{"formula": "Zr-Pt-Al compound Zr2Pt2Al", "sg": "P4/mbm, tetragonal", "xc": "r2SCAN", "interband imaginary permittivity ε″ at 0.5 eV": 58, "interband imaginary permittivity ε″ at 0.75 eV": 31, "interband imaginary permittivity ε″ at 1 eV": 47, "interband imaginary permittivity ε″ at 1.25 eV": 32, "interband imaginary permittivity ε″ at 1.5 eV": 26, "interband imaginary permittivity ε″ at 2 eV": 18}
{"formula": "SrAuGe (strontium gold germanide)", "sg": "Pmmm, orthorhombic", "xc": "r2SCAN", "interband imaginary permittivity ε″ at 3 eV": 6.7, "interband imaginary permittivity ε″ at 5 eV": 6.6}
{"formula": "ScHf3Si4 (scandium hafnium silicide)", "sg": "Pm, monoclinic", "xc": "r2SCAN", "interband imaginary permittivity ε″ at 0.5 eV": 50, "interband imaginary permittivity ε″ at 0.75 eV": 40, "interband imaginary permittivity ε″ at 1 eV": 34, "interband imaginary permittivity ε″ at 1.25 eV": 28, "interband imaginary permittivity ε″ at 1.5 eV": 23, "interband imaginary permittivity ε″ at 2 eV": 18}
{"formula": "Pt3AgP", "sg": "C2/m", "xc": "r2SCAN", "interband imaginary permittivity ε″ at 0.5 eV": 32, "interband imaginary permittivity ε″ at 0.75 eV": 36, "interband imaginary permittivity ε″ at 1 eV": 40, "interband imaginary permittivity ε″ at 1.25 eV": 31, "interband imaginary permittivity ε″ at 1.5 eV": 22, "interband imaginary permittivity ε″ at 2 eV": 16}
{"formula": "Hf-Zr-Nb compound HfZr6Nb", "sg": "Amm2, orthorhombic", "xc": "r2SCAN", "interband imaginary permittivity ε″ at 3 eV": 17, "interband imaginary permittivity ε″ at 5 eV": 8.1}
{"formula": "BaMg4Zn4", "sg": "P42/nmc", "xc": "r2SCAN", "interband imaginary permittivity ε″ at 3 eV": 8.4, "interband imaginary permittivity ε″ at 5 eV": 2.1}
{"formula": "Fe-Rh compound FeRh2", "sg": "P-3m1, trigonal", "xc": "r2SCAN", "interband imaginary permittivity ε″ at 0.5 eV": 143, "interband imaginary permittivity ε″ at 0.75 eV": 98, "interband imaginary permittivity ε″ at 1 eV": 58, "interband imaginary permittivity ε″ at 1.25 eV": 50, "interband imaginary permittivity ε″ at 1.5 eV": 45, "interband imaginary permittivity ε″ at 2 eV": 30}
{"formula": "La2Ni3IrSi4 (lanthanum nickel iridium silicide)", "sg": "P4mm, tetragonal", "xc": "r2SCAN", "interband imaginary permittivity ε″ at 3 eV": 9.5, "interband imaginary permittivity ε″ at 5 eV": 8.8}
{"formula": "LaYPd2In4", "sg": "Amm2", "xc": "r2SCAN", "interband imaginary permittivity ε″ at 3 eV": 11, "interband imaginary permittivity ε″ at 5 eV": 7.8}
{"formula": "MoRhPt3", "sg": "Cm", "xc": "r2SCAN", "interband imaginary permittivity ε″ at 0.5 eV": 127, "interband imaginary permittivity ε″ at 0.75 eV": 97, "interband imaginary permittivity ε″ at 1 eV": 74, "interband imaginary permittivity ε″ at 1.25 eV": 65, "interband imaginary permittivity ε″ at 1.5 eV": 55, "interband imaginary permittivity ε″ at 2 eV": 47}
{"formula": "Ag-Ga-Sn compound Ag2Ga2Sn", "sg": "C2/m, monoclinic", "xc": "r2SCAN", "interband imaginary permittivity ε″ at 0.5 eV": 57, "interband imaginary permittivity ε″ at 0.75 eV": 42, "interband imaginary permittivity ε″ at 1 eV": 38, "interband imaginary permittivity ε″ at 1.25 eV": 36, "interband imaginary permittivity ε″ at 1.5 eV": 38, "interband imaginary permittivity ε″ at 2 eV": 31}
{"formula": "Pd-Cu-Zn compound Pd2CuZn5", "sg": "I4/mmm, tetragonal", "xc": "r2SCAN", "interband imaginary permittivity ε″ at 0.5 eV": 33, "interband imaginary permittivity ε″ at 0.75 eV": 23, "interband imaginary permittivity ε″ at 1 eV": 23, "interband imaginary permittivity ε″ at 1.25 eV": 20, "interband imaginary permittivity ε″ at 1.5 eV": 15, "interband imaginary permittivity ε″ at 2 eV": 8.2}
{"formula": "rock-salt nickel hydride", "xc": "r2SCAN", "interband imaginary permittivity ε″ at 0.5 eV": 24, "interband imaginary permittivity ε″ at 0.75 eV": 36, "interband imaginary permittivity ε″ at 1 eV": 26, "interband imaginary permittivity ε″ at 1.25 eV": 18, "interband imaginary permittivity ε″ at 1.5 eV": 13, "interband imaginary permittivity ε″ at 2 eV": 10}
{"formula": "BaCa4Si3 (barium calcium silicide)", "sg": "P4/mmm, tetragonal", "xc": "r2SCAN", "interband imaginary permittivity ε″ at 0.5 eV": 7.9, "interband imaginary permittivity ε″ at 0.75 eV": 8.9, "interband imaginary permittivity ε″ at 1 eV": 7.2, "interband imaginary permittivity ε″ at 1.25 eV": 5.2, "interband imaginary permittivity ε″ at 1.5 eV": 6.0, "interband imaginary permittivity ε″ at 2 eV": 8.2}
{"formula": "Ca3Ga2Si2 (calcium gallium silicide)", "sg": "Immm, orthorhombic", "xc": "r2SCAN", "interband imaginary permittivity ε″ at 0.5 eV": 6.4, "interband imaginary permittivity ε″ at 0.75 eV": 5.6, "interband imaginary permittivity ε″ at 1 eV": 13, "interband imaginary permittivity ε″ at 1.25 eV": 12, "interband imaginary permittivity ε″ at 1.5 eV": 7.4, "interband imaginary permittivity ε″ at 2 eV": 13}
{"formula": "La8As3Se5", "sg": "R-3m, rhombohedral", "xc": "r2SCAN+rVV10", "interband imaginary permittivity ε″ at 3 eV": 4.5, "interband imaginary permittivity ε″ at 5 eV": 6.9}
{"formula": "Zr3PdPtAuZn3", "sg": "P-6, hexagonal", "xc": "r2SCAN", "interband imaginary permittivity ε″ at 3 eV": 12, "interband imaginary permittivity ε″ at 5 eV": 9.1}
{"formula": "Y4Bi3As (yttrium bismuth arsenide)", "sg": "Cmmm, orthorhombic", "xc": "r2SCAN+rVV10", "interband imaginary permittivity ε″ at 0.5 eV": 6.5, "interband imaginary permittivity ε″ at 0.75 eV": 1.9, "interband imaginary permittivity ε″ at 1 eV": 9.5, "interband imaginary permittivity ε″ at 1.25 eV": 15, "interband imaginary permittivity ε″ at 1.5 eV": 13, "interband imaginary permittivity ε″ at 2 eV": 12}
{"formula": "La2CoPtN (lanthanum cobalt platinum nitride)", "sg": "P4/mmm, tetragonal", "xc": "r2SCAN", "interband imaginary permittivity ε″ at 0.5 eV": 33, "interband imaginary permittivity ε″ at 0.75 eV": 31, "interband imaginary permittivity ε″ at 1 eV": 30, "interband imaginary permittivity ε″ at 1.25 eV": 28, "interband imaginary permittivity ε″ at 1.5 eV": 17, "interband imaginary permittivity ε″ at 2 eV": 16}
{"formula": "Cu2Ag7", "sg": "I4/mmm", "xc": "r2SCAN", "interband imaginary permittivity ε″ at 0.5 eV": 13, "interband imaginary permittivity ε″ at 0.75 eV": 4.7, "interband imaginary permittivity ε″ at 1 eV": 1.6, "interband imaginary permittivity ε″ at 1.25 eV": 0.75, "interband imaginary permittivity ε″ at 1.5 eV": 0.47, "interband imaginary permittivity ε″ at 2 eV": 1.1}
{"formula": "Hf3Zr3AlBi2", "sg": "P-62m", "xc": "r2SCAN", "interband imaginary permittivity ε″ at 0.5 eV": 25, "interband imaginary permittivity ε″ at 0.75 eV": 28, "interband imaginary permittivity ε″ at 1 eV": 37, "interband imaginary permittivity ε″ at 1.25 eV": 32, "interband imaginary permittivity ε″ at 1.5 eV": 25, "interband imaginary permittivity ε″ at 2 eV": 25}
{"formula": "Sc-Ir-Sn compound Sc6IrSn2", "sg": "P-62m, hexagonal", "xc": "r2SCAN", "interband imaginary permittivity ε″ at 3 eV": 12, "interband imaginary permittivity ε″ at 5 eV": 8.0}
{"formula": "La-Cu-Sn compound La2Cu3Sn", "sg": "Fmmm, orthorhombic", "xc": "r2SCAN", "interband imaginary permittivity ε″ at 3 eV": 8.1, "interband imaginary permittivity ε″ at 5 eV": 8.2}
{"formula": "Ag7In2Ga2", "sg": "C2/m", "xc": "r2SCAN", "interband imaginary permittivity ε″ at 3 eV": 9.5, "interband imaginary permittivity ε″ at 5 eV": 3.1}